Relaxed structures from a DFT study of these cases:
- Ga in place of one Si atom 0.4 Å below the Sc-terminated ScSi(010) surface; axes c < a < b
- Ga in place of one Si atom 2.1 Å below the Sc-terminated ScSi(010) surface; axes c < a < b
- Ga in place of one Si atom 5.4 Å below the Sc-terminated ScSi(010) surface; axes c < a < b

They can include metastable forms, forms that only their symmetry keeps from distorting, and reference structures, such as a clean host or a free molecule. Many lattices were held, and may come from another functional. Learned potentials proposed many of the starting structures, and made any amorphous part.

A slab (1 Ga, 24 Sc and 23 Si atoms), relaxed in rev-vdW-DF2 with the first 16 atoms held:
48
Lattice="7.9506 0 0 -3.9753 7.3165 0 0 0 26.1" pbc="T T F"
Sc 1.988 2.744 5.5
Sc 5.963 2.744 5.5
Sc -1.988 6.402 5.5
Sc 1.988 6.402 5.5
Si 0 0.915 6.062
Si 3.975 0.915 6.062
Si 0 4.573 6.062
Si 3.975 4.573 6.062
Si 0 2.744 7.682
Si 3.975 2.744 7.682
Si 0 6.402 7.682
Si 3.975 6.402 7.682
Sc 1.988 0.915 8.244
Sc 5.963 0.915 8.244
Sc -1.988 4.573 8.244
Sc 1.988 4.573 8.244
Sc -0.001 2.744 10.429
Sc 3.974 2.743 10.429
Sc -0.002 6.402 10.429
Sc 3.974 6.402 10.428
Si 1.985 0.914 10.998
Si 5.963 0.914 10.998
Si -1.991 4.573 10.998
Si 1.987 4.573 10.998
Si 1.986 2.744 12.607
Si 5.961 2.744 12.607
Si -1.992 6.401 12.609
Si 1.989 6.402 12.609
Sc -0.002 0.916 13.188
Sc 3.973 0.913 13.173
Sc -0.002 4.574 13.174
Sc 3.973 4.571 13.188
Sc 1.986 2.744 15.36
Sc 5.961 2.744 15.36
Sc -1.987 6.402 15.367
Sc 1.983 6.402 15.368
Si 3.973 0.917 15.921
Si -0.002 4.571 15.921
Si -0.002 0.9 15.957
Si 3.974 4.588 15.958
Si -0.002 2.731 17.584
Si 3.974 2.757 17.584
Si -0.002 6.403 17.58
Ga 3.974 6.403 17.748
Sc 2.015 0.934 18.007
Sc 5.932 0.933 18.007
Sc -1.961 4.555 18.007
Sc 1.957 4.555 18.007

A slab (1 Ga, 24 Sc and 23 Si atoms), relaxed in rev-vdW-DF2 with the first 16 atoms held:
48
Lattice="7.9506 0 0 -3.9753 7.3165 0 0 0 26.1" pbc="T T F"
Sc 1.988 2.744 5.5
Sc 5.963 2.744 5.5
Sc -1.988 6.402 5.5
Sc 1.988 6.402 5.5
Si 0 0.915 6.062
Si 3.975 0.915 6.062
Si 0 4.573 6.062
Si 3.975 4.573 6.062
Si 0 2.744 7.682
Si 3.975 2.744 7.682
Si 0 6.402 7.682
Si 3.975 6.402 7.682
Sc 1.988 0.915 8.244
Sc 5.963 0.915 8.244
Sc -1.988 4.573 8.244
Sc 1.988 4.573 8.244
Sc -0.002 2.741 10.429
Sc 3.974 2.744 10.428
Sc -0.002 6.405 10.429
Sc 3.973 6.401 10.428
Si 1.986 0.915 10.999
Si 5.961 0.915 10.999
Si -1.986 4.573 10.998
Si 1.982 4.573 10.998
Si 1.983 2.744 12.611
Si 5.963 2.744 12.611
Si -1.987 6.402 12.611
Si 1.983 6.402 12.611
Sc -0.002 0.909 13.185
Sc 3.973 0.92 13.186
Sc -0.002 4.573 13.181
Sc 3.973 4.573 13.154
Sc 1.962 2.724 15.374
Sc 5.982 2.724 15.375
Sc -1.969 6.422 15.375
Sc 1.962 6.423 15.374
Si -0.003 0.894 15.941
Si 3.971 0.935 15.941
Si -0.003 4.574 15.944
Ga 3.971 4.572 15.916
Si -0.004 2.74 17.603
Si 3.972 2.732 17.634
Si -0.003 6.406 17.604
Si 3.972 6.413 17.633
Sc 1.984 0.915 18.025
Sc 5.96 0.915 18.025
Sc -1.981 4.573 18.025
Sc 1.973 4.573 18.025

A slab (1 Ga, 24 Sc and 23 Si atoms), relaxed in rev-vdW-DF2 with the first 16 atoms held:
48
Lattice="7.9506 0 0 -3.9753 7.3165 0 0 0 26.1" pbc="T T F"
Sc 1.988 2.744 5.5
Sc 5.963 2.744 5.5
Sc -1.988 6.402 5.5
Sc 1.988 6.402 5.5
Si 0 0.915 6.062
Si 3.975 0.915 6.062
Si 0 4.573 6.062
Si 3.975 4.573 6.062
Si 0 2.744 7.682
Si 3.975 2.744 7.682
Si 0 6.402 7.682
Si 3.975 6.402 7.682
Sc 1.988 0.915 8.244
Sc 5.963 0.915 8.244
Sc -1.988 4.573 8.244
Sc 1.988 4.573 8.244
Sc -0.008 2.743 10.428
Sc 3.98 2.743 10.428
Sc -0.001 6.402 10.427
Sc 3.974 6.402 10.427
Si 1.986 0.913 11.004
Si 5.961 0.914 11.007
Si -1.989 4.573 11.007
Si 1.986 4.574 11.003
Si 5.961 2.744 12.612
Si -1.989 6.413 12.609
Si 1.986 6.39 12.609
Ga 1.986 2.744 12.662
Sc -0.02 0.898 13.193
Sc 3.992 0.898 13.193
Sc -0.02 4.589 13.193
Sc 3.991 4.589 13.193
Sc 1.985 2.746 15.427
Sc 5.96 2.746 15.39
Sc -1.991 6.406 15.385
Sc 1.985 6.402 15.385
Si -0.006 0.916 15.946
Si 3.975 0.916 15.946
Si -0.005 4.576 15.946
Si 3.975 4.576 15.946
Si -0.008 2.745 17.629
Si 3.976 2.745 17.629
Si -0.003 6.404 17.626
Si 3.972 6.404 17.626
Sc 1.984 0.916 18.02
Sc 5.96 0.914 18.02
Sc -1.991 4.577 18.02
Sc 1.984 4.575 18.02
